DFT results

When tetragonal AgCd₂GaSe₄ (space group I4̄, no. 82) is calculated with DFT-HSE06, the computed band gap is 1.28 eV. In experiments on AgCd2GaSe4 (phase not stated), the band gap is 1.74 eV (77 K, approximate value).
When rhombohedral CaZn₃SeTe₃ (space group R3m, no. 160) (+1.6% equibiaxial strain in (0001)) is calculated with HSEsol, the computed band gap is 2.02 eV.
When hexagonal Ta₂SiB (space group P6₃/mmc, no. 194) is calculated with DFT-PBEsol, the density of states within about 0.2 eV of the Fermi level is 0.438 states/eV per atom.
When tetragonal W₅Ru₃ (space group P4̄m2, no. 115) is calculated with DFT-r2SCAN, the computed band gap is 0.00 eV.